First-principles data

| Crystal | Case | Theory | Remark | Log10 of the forward rate constant in s⁻¹ (200 °C) | Log10 of the forward rate constant in s⁻¹ (300 °C) | Log10 of the forward rate constant in s⁻¹ (400 °C) |
|---|---|---|---|---|---|---|
| reaction MoH2Cp2* → MoH2(cyclo[CCHCHCHCH])(Cp)* + H* on Mo(321) precovered with 6.6 CO per nm² | lateral cell area: 1.67 nm² | harmonic transition-state theory on optB88-vdW//rev-vdW-DF2 | the same calculation in rev-vdW-DF2 missed its lab check on clean surfaces' barriers; an adsorbate's ring lies on the surface, and has nearly left its metal; the barrier may be too low, as DFT didn't follow the whole path; DFT didn't follow the whole path; may be too fast, as any rise to the separated fragments isn't counted | 5.9 | 7.2 | 8.0 |